Relaxed structures from a DFT study of these cases:
- MoO2Cl2 adsorbed on a full inhibitor layer of aniline (bound by aniline → C6H6N* + H*; 1.7 per nm²) on bare amorphous HfO2
- the reaction [C6H6N]* + MoO2Cl2 → Cl* + [C6H6N]MoO2Cl at a full inhibitor layer of aniline (bound by aniline → C6H6N* + H*; 1.7 per nm²) on bare amorphous HfO2
- the reaction MoO2Cl2 → MoO2Cl* + Cl* at a full inhibitor layer of aniline (bound by aniline → C6H6N* + H*; 1.7 per nm²) on bare amorphous HfO2
- MoO2Cl2 adsorbed on a full inhibitor layer of aniline (bound by aniline → C6H6N* + H*; 1.7 per nm²), less one molecule per cell, on bare amorphous HfO2
- the reaction MoO2Cl2 → MoO2Cl* + Cl* at a full inhibitor layer of aniline (bound by aniline → C6H6N* + H*; 1.7 per nm²), less one molecule per cell, on bare amorphous HfO2
- the reaction [C6H5N]H* + MoO2Cl2 → [C6H5N]MoO2Cl* + HCl at a full inhibitor layer of aniline (bound by aniline → C6H6N* + H*; 1.7 per nm²), less one molecule per cell, on bare amorphous HfO2

They can include metastable forms and reference structures, such as a clean host or a free molecule. Learned potentials proposed many of the starting structures, and made any amorphous part.

A slab (C6ClH12Hf28MoNO61), relaxed in r2SCAN+rVV10 with the first 49 atoms held:
110
Lattice="11.0452 0 0 -0.3012 10.8186 0 0 0 30" pbc="T T F"
H 3.936 6.808 6
O 4.147 7.473 6.655
H 0.503 1.544 7.021
H 2.618 3.776 7.005
O 1.034 0.885 7.479
O 1.971 3.436 7.627
H 6.892 8.544 7.691
O 1.544 9.102 7.87
O 9.528 8.735 8.066
Hf 3.057 7.979 8.209
H 4.377 10.627 8.22
O 2.018 6.307 8.3
O 4.565 9.685 8.312
O 6.901 8.257 8.61
Hf -0.088 9.996 8.559
O 10.165 4.413 8.75
Hf 2.333 1.742 8.914
O 4.261 1.958 8.916
Hf 1.026 4.792 8.981
H 6.879 6.044 8.958
O 9.872 0.572 9.287
O 6.962 5.309 9.578
O 7.571 2.533 9.751
Hf 8.725 8.243 9.782
O 1.72 0.124 9.932
Hf 5.617 9.168 10.042
O 1.548 3.061 10.13
Hf 8.717 4.309 10.109
O 3.958 7.954 10.117
Hf 5.618 2.347 10.356
O 9.403 6.454 10.389
O 10.53 9.066 10.431
O 5.564 0.263 10.567
Hf 8.797 1.012 10.78
O 7.66 9.826 10.836
O 0.983 5.385 10.872
O 5.046 4.194 10.951
O 6.887 7.56 10.973
O 9.74 2.813 11.216
Hf 6.206 5.764 11.69
O 1.466 8.172 11.661
Hf 0.733 10.249 11.7
Hf -0.152 6.857 11.828
Hf 0.517 3.438 11.92
O 7.726 4.499 11.956
O 4.279 2.079 12.061
O 6.846 1.814 12.203
Hf 3.387 7.977 12.179
O 5.192 9.052 12.168
O 4.168 6.148 12.147
O 9.871 0.119 12.307
O 0.916 1.439 12.362
Hf 5.143 0.3 12.635
O 10.325 5.045 12.602
O 2.813 10.201 12.574
Hf 3.959 4.05 12.747
Hf 7.401 8.72 12.745
O 9.43 8.028 12.893
O 2.01 3.896 13.158
O 6.765 6.897 13.402
O 5.754 4.443 13.601
O 6.664 10.416 13.61
Hf 7.425 3.153 13.655
O 0.484 9.841 13.715
O 0.574 6.813 13.929
Hf 10.648 0.975 13.998
O 10.884 3.058 14.201
O 3.142 8.149 14.265
O 8.651 1.604 14.447
O 4.47 0.308 14.55
O 3.558 5.47 14.483
Hf 10.436 5.138 14.571
O 8.432 4.705 14.663
O 3.75 2.905 14.835
Hf 10.373 8.506 14.838
Hf 2.322 10.054 14.752
O 7.919 8.631 14.973
O 1.457 1.071 15.052
Hf 1.785 3.036 15.081
Hf 7.649 6.554 15.155
O 6.276 2.78 15.333
Hf 7.642 10.708 15.31
Hf 2.232 6.647 15.413
O 9.693 10.379 15.416
Hf 4.934 4.575 15.701
O 1.071 4.923 15.653
O 9.652 6.746 15.663
O 1.167 8.527 15.853
Hf 4.961 1.443 16.136
O 6.282 5.895 16.302
O 6.546 0.348 16.595
O 3.382 0.01 16.683
H 10.179 3.156 16.949
O 3.477 5.567 16.933
O 4.499 3.221 17.303
N 1.699 2.91 17.412
H 2.461 10.793 17.419
C 10.425 2.298 17.566
H 8.382 1.699 17.797
C 0.714 2.069 17.928
C 9.415 1.479 18.048
Mo 2.899 4.104 18.128
Cl 1.237 5.756 18.656
C 1.01 1.01 18.796
C 9.722 0.395 18.863
H 2.03 0.881 19.144
C -0.001 0.168 19.237
H 8.633 10.567 19.229
O 3.217 3.787 19.744
H -0.057 10.16 19.892
